First-principles data

| Formula | System | Theory | Remark | Monolayer thickness (from the uncoated surface's top atom to the molecules', not counting H) [Å] |
|---|---|---|---|---|
| pristine (0001) face of the α polymorph of Al2O3 | ordered monolayer of the phosphonic acid C11H23O3P (R-PO(OH)2 → RPO3H* + H*, R = undec-10-enyl, H* on a surface anion), surface density 3.41 molecules per nm², 2 in each cell | rev-vdW-DF2 | this kind of calculation missed its lab check; protons moved, so the layer isn't quite the equation's product; includes a rearrangement of the surface | 12.3 |
| bare Ru(0001) | ordered monolayer of the carboxylic acid C3H6O2 (R-COOH → RCOO* + ½ H2, R = ethyl), 5.29 molecules per nm², 1 per cell | rev-vdW-DF2 | this kind of calculation missed its lab check | 4.3 |
| adsorbate-free Cu(100) surface | ordered monolayer of the thiol C2H6S (R-SH → RS* + ½ H2, R = ethyl), surface density 3.94 molecules per nm², 1 in each cell | rev-vdW-DF2 | this kind of calculation missed its lab check; without the metal adatoms that real thiolates bind | 3.4 |
| bare W(110) | ordered monolayer of the thiol C6H6S (R-SH → RS* + ½ H2, R = phenyl), 4.72 molecules per nm², 2 per cell | rev-vdW-DF2 | this kind of calculation missed its lab check | 6.3 |
| α-quartz SiO2(0001) with 9.7 geminal silanols per nm² | ordered monolayer of the aminosilane C16H37NSi (O-H* + R-SiMe2(NMe2) → O-SiMe2R* + HNMe2, R = dodecyl), 1.95 molecules per nm², 2 per cell | rev-vdW-DF2 | this kind of calculation missed its lab check | 8.1 |
| clean (-111) surface of monoclinic HfO2 | ordered monolayer of the alcohol C12H26O (R-OH → RO* + H*, R = dodecyl, H* on a surface anion), surface density 4.58 molecules per nm², 2 in each cell | rev-vdW-DF2 | this kind of calculation missed its lab check; protons moved, so the layer isn't quite the equation's product | 12.5 |
| bare (101)-oriented anatase TiO2 substrate | ordered monolayer of the carboxylic acid C13H10O2 (R-COOH → RCOO* + H*, R = biphenyl-4-yl, H* on a surface anion), surface density 5.17 molecules per nm², 2 in each cell | rev-vdW-DF2 | this kind of calculation missed its lab check; protons moved, so the layer isn't quite the equation's product | 10.5 |
| adsorbate-free Co(0001) surface | ordered monolayer of the carboxylic acid C5H10O2 (R-COOH → RCOO* + ½ H2, R = butyl), surface density 5.44 molecules per nm², 2 in each cell | rev-vdW-DF2 | this kind of calculation missed its lab check | 7.3 |
| adsorbate-free Ag(111) surface | ordered monolayer of the thiol C6H5F9S (R-SH → RS* + ½ H2, R = 1H,1H,2H,2H-perfluorohexyl), surface density 2.32 molecules per nm², 1 in each cell | rev-vdW-DF2 | this kind of calculation missed its lab check; without the metal adatoms that real thiolates bind | 7.1 |
| clean TiN(100) surface | ordered monolayer of the phosphonic acid C8H19O3P (R-PO(OH)2 → RPO3* + H2, R = octyl), surface density 3.2 molecules per nm², 2 in each cell | rev-vdW-DF2 | this kind of calculation missed its lab check | 9.2 |
| clean Cu2O(111) surface | ordered monolayer of the carboxylic acid C9H18O2 (R-COOH → RCOO* + H*, R = octyl, H* on a surface anion), surface density 3.23 molecules per nm², 1 in each cell | rev-vdW-DF2 | this kind of calculation missed its lab check; a non-stoichiometric surface may be more stable; protons moved, so the layer isn't quite the equation's product; includes a rearrangement of the surface | 8.6 |
| bare Mo(110) | ordered monolayer of the thiol C11H24OS (R-SH → RS* + ½ H2, R = 11-hydroxyundecyl), 4.77 molecules per nm², 1 per cell | rev-vdW-DF2 | this kind of calculation missed its lab check | 14.5 |